First-principles data

When the reaction Co(CO)4* → Co(CO)3* + CO* on Si-terminated CoSi2(111) precovered with 5.4 CH3 per nm² (1.12 nm² cell) is calculated with harmonic transition-state theory on optB88-vdW//rev-vdW-DF2 (remark: the same calculation in rev-vdW-DF2 missed its lab check on clean surfaces' barriers; the surface itself rearranges; any barrier to entering the layer is left out; only an estimate, as no saddle converged; may be too fast, as any rise to the separated fragments isn't counted), the log10 of the unblocked reaction probability per gas-surface encounter at 300 °C (no blocking by the layer) is 0.0.
When initially bare tetragonal SrTiO3(001), TiO2-ended, after replacing 2.5 O per nm² by 2 Cl each (1.21 nm² cell) is calculated with r²SCAN+rVV10, the change in vacuum level on surface modification, aligned to the potential in the slab interior is 1.70 eV.
We ran r²SCAN on an O atom (bonded to 2 In and 1 Ga; 2.91 Å from the defect) at an O vacancy holding two H (charge +2; as one H on metal and a hydroxyl; the missing O was bonded to 2 In and 2 Ga; nearest metals Ga at 1.8 Å, Ga at 1.9 Å, In at 2.7 Å, In at 3.2 Å and Ga at 3.5 Å) in amorphous In-Ga oxide (In:Ga = 2:1) (remark: not checked against measurements; a learned potential made the glass; includes a lasting rearrangement of the glass; without the cell's charged background, about 0.2 eV higher per unit of positive charge; with the core hole its sign may differ) and found that its ΔEB(O 1s, initial state) with respect to the pristine-film O average is 0.32 eV and its initial-state O 1s core-level binding energy shift relative to the same atom in the defect-free structure is 0.04 eV.
We ran HSE on Te on S's site in Ge4SeS3 (P-1) (an ordered alloy, on the 2i site with 3 Ge neighbours at a mean 2.43 Å, with the pure elements as reservoirs) (remark: not checked against measurements) and found that its defect formation enthalpy with the Fermi energy at midgap is 0.68 eV, its energetically most favorable charge state, Fermi level halfway between VBM and CBM is 0.00 e and its formation energy (charge 0, Fermi level at VBM) is 0.68 eV.
When a platinum-for-aluminum substitution (Pt_Al) in AlN (aluminum nitride) (charge +1, spin 1, about C3v symmetry, nucleus: Al with 4 N at 1.88 to 1.90 Å, 5.39 Å from the atom with the most spin, mean of 3 alike) is calculated with DD-PBE0 on HSE06 geometries, the ²⁷Al quadrupolar coupling constant is 1.90 MHz and the net spin within the atom's Voronoi cell is -0.001 electrons.
We ran rev-vdW-DF2 on the reaction Hf(CH2)* → Hf* + CH2* on Si-terminated HfSi(210) (axes b < c < a) (remark: this method puts whole depositions too far uphill) and found that its reaction energy at infinite separation of the adsorbed species is 0.37 eV.
When an ordered alloy with beryllium at a site fraction x = 1/16 on the ruthenium sublattice of Ru (ruthenium) (P6₃/mmc) (P6̄m2 Ru₁₅Be simulation cell, zero net charge) is calculated with RPBE, the average lattice parameter a referred to the host unit cell is 2.725 Å and the average lattice parameter c referred to the host unit cell is 4.284 Å.
We ran HSE on a palladium-for-gallium substitution (Pd_Ga) in GaN (gallium nitride) (charge 0, spin 3/2, about C3v symmetry, nucleus: Ga with 4 N at 1.93 to 1.95 Å, 3.2 Å from the atom with the most spin, mean of 3 alike) (remark: the isotropic part lacks core polarization) and found that its gallium-69 hyperfine parameter along the principal axis of weakest coupling is -6.31 MHz, its middle principal value of A(⁶⁹Ga) by magnitude is -7.97 MHz and its gallium-69 hyperfine parameter along the principal axis of strongest coupling is -9.29 MHz.
When an In atom (neighbours O at 2.07, 2.13, 2.14, 2.16 and 2.26 Å; nearest metal Zn at 3.09 Å; 3.61 Å from the defect) at interstitial H (charge +1; as a hydroxyl; nearest metals In at 2.5 Å, In at 2.6 Å, Zn at 2.6 Å, In at 2.7 Å and Zn at 2.7 Å) in amorphous InGaZnO_x (In/Ga/Zn molar ratio 5/1/3) is calculated with LAK ΔSCF on r²SCAN geometries (remark: not checked against measurements; a learned potential made the glass; without the cell's charged background, about 0.2 eV higher per unit of positive charge), the ΔEB(In 3d) with respect to the pristine-film In average is 0.21 eV.
When Co on Hf's site in HfSiO4 (I41/amd) (net spin 3 μB at charge -2 and 2 μB at charge -3) is calculated with DD-r²SCAN (remark: the host itself traps this carrier about as well), the (2-/3-) defect level above the top of the valence band is 8.18 eV and the (2-/3-) defect level below the bottom of the conduction band is 0.41 eV.
When the aqueous cleavage of the Si-O bond of SiF-O at a corner of the prism Si6O9, on the edge between its two triangles, whose other corners bear H (a cluster model of SiO2) by OH⁻ (associative pathway, 3 additional explicit waters, etchant concentration 1 mol/L) is calculated with ωB97M-V/SMD//B3LYP-D4 (remark: this method missed its lab check), the free energy of the pre-reaction complex with respect to the isolated reactants at 25 °C is 38.7 kJ/mol, the Gibbs free energy of the first transition state (Si-O bond formation and H transfer) relative to the separated reactants at 25 °C is 46.8 kJ/mol, the ΔG(INT) vs. separated reactants (adduct, 25 °C) is -49.1 kJ/mol, the relative free energy of TS2 at 25 °C (Si-O cleavage, separated reactants taken as zero) is -2.8 kJ/mol and the relative Gibbs energy of the post-reaction complex (25 °C, separated reactants as zero) is -44.7 kJ/mol.
When an N atom (in C6H18N3Ti; bonded to 2 C and Ti) of the adsorbed product of the step O-H* + Ti(NMe2)4 → O-Ti(NMe2)3* + HNMe2 on Y₂O₃(111) (bixbyite, hydroxylated, bridging OH: 3.1 nm⁻²) (0.52 nm⁻² coverage) is calculated with PBEsol ΔSCF on r²SCAN+rVV10 geometries (remark: its lab check passed, but had no case like this; the product may have lower forms), the N 1s binding energy (referenced to the vacuum level of the adsorbate-free surface, calibrated to one measured line) is 402.52 eV.
When the vapor-phase ligand metathesis of IrCl(CO)₃ with SiH₂I₂ giving IrI(CO)₃ and SiH₂ClI is calculated with transition-state theory with Eckart tunneling on ωB97M-V//ωB97X-D3(BJ) (remark: not checked against measurements), the log10 of the fraction of collisions leading to reaction at 100 °C (high-pressure limit) is -13.7, the log10 of the fraction of collisions leading to reaction at 200 °C (high-pressure limit) is -12.1, the log10 of the fraction of collisions leading to reaction at 300 °C (high-pressure limit) is -11.1 and the log10 of the fraction of collisions leading to reaction at 400 °C (high-pressure limit) is -10.4.
We ran HISS on interstitial F in amorphous InGaZnO4 of low density (5.24 g/cm³) (remark: a learned potential made the glass; not checked against measurements; a lower hop is often missed; one hop doesn't show how mobile it is) and found that its spread (standard deviation) across sites of the lowest one-hop diffusion barrier of F, charge -1 is 0.56 eV.
We ran HISS on a carbon–hydrogen defect pair (C_O–Hᵢ) in ordered Hf₀.₅Zr₀.₅O₂ (Pc) (O position, neighbour shell 2 Hf + 2 Zr averaging 2.19 Å, spin moment 1 μB at q = 0, 0 μB at q = -1, metastable at q = 0) (remark: one charge is never the lowest (negative U); the host also self-traps holes; such values missed their lab check) and found that its photon energy of vertical emission on hole capture at charge -1, if radiative is 2.02 eV and its vertical optical transition energy for hole ionization at q = 0 is 4.29 eV.
When a Ga atom (bonded to 4 O and 1 H; to 4 O without the defect; 1.97 Å from the defect) at interstitial H (charge -1; as H on metal; nearest metals Zn at 1.9 Å, Ga at 2.0 Å, In at 2.1 Å, In at 3.1 Å and In at 3.1 Å) in amorphous InGaZnO_x (In/Ga/Zn molar ratio 10/1/1) is calculated with r²SCAN (remark: such values missed their lab check; a learned potential made the glass; usually not the lowest form at this charge), the ⁷¹Ga quadrupole coupling C_Q (eQV_zz/h) is -9.6 MHz and the asymmetry ηQ of the quadrupole coupling tensor is 0.31.
When Ir(acac)3* + O* → Ir(acac)2* + CH₃C(O)₂CHC(CH₃)O* on Ir(100) (acac: acetylacetonate) is calculated with r²SCAN+rVV10//rev-vdW-DF2 (remark: the same calculation in rev-vdW-DF2 missed its lab check; the saddle is only one stage's, and another may be higher; DFT didn't follow the whole path), the activation energy Ea (reference: reactants adsorbed separately) is 1.55 eV.
We ran PBEsol on r²SCAN+rVV10 geometries on an orthorhombic (Pca2_1) ZrO₂(001) ferroelectric capacitor with Mo(110) electrodes at zero bias (8 cation planes, bcc Mo electrodes strained to the film, abrupt interfaces, single domain, P relative to cubic fluorite, top interface with 1/2 O removed and 1/2 N added per outermost cation, P pointing toward the top interface) (remark: not checked against measurements; includes any change in the interface's reconstruction) and found that its energy change from the stoichiometric interface (relative to O2 and N2 at 0 K, uncorrected) is 1.85 eV per O replaced.
When a top Sr atom (originally bonded to 7 F) carrying 2 I (the surface has 2 F fewer) on SrF2(111) (1.29 nm² cell) is calculated with r²SCAN+rVV10 (remark: a state may be metastable), the Bader charge of the Sr atom is 1.66 e, the sum of the Bader charges of the ligands is -1.56 e, the outward displacement Δz of the strontium atom is 0.04 Å, the shortest Sr-surface bond distance, d_min is 2.40 Å and the Nb(Sr–surface), remaining is 5.
When Si–N bond cleavage by H₃PO₄ together with H₃O⁺ in the silicon nitride cluster model Si(NH₂)₂(OH)-NHSiH₃ in aqueous solution (with 3 extra water molecules treated explicitly, 1 mol L⁻¹ preassembled etchant, via an associative pathway) is calculated with r²SCAN-D4/SMD//B3LYP-D4 (remark: this method missed its lab check; no saddle was found, so a constrained structure stands in for it), the free energy of the Si–N bond-breaking transition state TS4 relative to the isolated reactants at 25 °C is -41.2 kJ/mol.
When zinc blende BeO with Mg on 4.17% of the cation sites (stress-free, one quasi-random Be46Mg2O48 cell) is calculated with GGA-PBEsol (remark: not checked against measurements), the energy relative to the wurtzite phase is 17.5 meV per formula unit.
When an O atom (bonded to 1 Ga and 3 Zn; 2.61 Å from the defect) at interstitial H (charge -1; as a hydroxyl; nearest metals Zn at 2.2 Å, Zn at 2.4 Å, Zn at 2.4 Å, Zn at 2.4 Å and Zn at 2.7 Å) in gallium zinc oxide (amorphous, 1 Ga per 2 Zn) is calculated with r²SCAN (remark: not checked against measurements; a learned potential made the glass; metals trap two of the electrons, and in HSE06 such forms are almost never as stable as charge +1; includes a lasting rearrangement of the glass; without the cell's charged background, about 0.2 eV higher per unit of positive charge; with the core hole its sign may differ), the ΔEB(O 1s, initial state) with respect to the pristine-film O average is -0.35 eV and the initial-state O 1s core-level binding energy shift relative to the same atom in the defect-free structure is -0.52 eV.
We ran rev-vdW-DF2 on the band of the Si-O stretch of OH bonded to Hf and Si (one mode per cell) at the reacting site after the step O-H* + HfI4 → O-HfI3* + HI on OH-terminated α-cristobalite SiO₂(101) with 4.9 single Si-OH groups per nm² (1.6 nm² surface cell) (remark: the product may have lower forms) and found that its mean bond distance of the stretching bonds is 1.692 Å.
We ran HSE06 on r²SCAN geometries on an In atom (with a share of the trapped electrons; neighbours O at 2.12 and 2.22 Å; nearest metal Ga at 3.09 Å; 2.48 Å from the defect) at an O vacancy holding one H (charge -1; as H on metal; the missing O was bonded to 2 In and 1 Ga; nearest metals Ga at 1.9 Å, In at 2.3 Å, In at 2.5 Å, In at 3.6 Å and Ga at 3.7 Å) in indium gallium oxide (amorphous, 1 In per 1 Ga) (remark: such values missed their lab check, which had only other elements; a learned potential made the glass; it may ionize in a larger cell; metals trap two of the electrons, and in HSE06 such forms are almost never as stable as charge +1; the sign means little, as η is near 1) and found that its ¹¹⁵In C_Q is 376 MHz and its asymmetry ηQ of the quadrupole coupling tensor is 0.88.